DFT results

TiN(001)/monoclinic HfO2(010)/TiN(001) capacitor, Ti atom (bonded to 5 N at 2.02 to 2.20 Å and 1 F at 2.17 Å; bonded to the added F; in the electrode's outer plane) at F on O's site (2.1 Å into the monoclinic HfO2(010) from the electrode's outer plane) in a stack by LAK ΔSCF on r2SCAN geometries (remark: atoms' shifts narrowly missed their lab check; one small model of the interface; the stack has a lower, rebuilt form; includes a wider rearrangement of the stack; atoms move off their sites) -> core-level Ti 2p binding-energy shift (relative to the same atom without the defect) -0.12 eV